DFT results

Formula & Symmetry & System & Method & Lowest ω$_{opt}$(Γ) (< 0 if imaginary) [1/cm] \\
\hline
rhombohedral CaCd$_{2}$Zn$_{2}$Te$_{5}$ & R3m, #160 & uniaxial strain ε = -1.5% along [0001] & HSE & 12.53 \\